Computed values

We ran r2SCAN+rVV10 on XeF$_2$ on clean β-Si$_3$N$_4$(0001) (coverage 0.67 per nm², reacted: split into Xe (on Si) and 2 × F (on Si), 2 Xe-F bonds opened) (remark: the surface is metastable, as it has a lower form) and found that its shortest Xe_ads–Si_surf bond distance is 2.86 Å and its shortest F_ads–Si_surf bond distance is 1.57 Å.